Computed values

[r2SCAN ΔSCF] amorphous SiO2 between Ru(0001) electrodes with 1.1 more O per nm², Si atom (bonded to 3 O at 1.63 to 1.68 Å and 1 N at 1.65 Å; bonded to the added N; 4.6 Å into the amorphous SiO2 from the electrode's outer plane) at N on O's site (4.4 Å into the amorphous SiO2 from the electrode's outer plane) in a stack (remark: atoms' shifts narrowly missed their lab check; one small model of the interface; the oxide's binding energies are probably too high): Si 2p core-electron binding energy (CEBE) from the Fermi level, with one-line calibration to experiment = 100.92 eV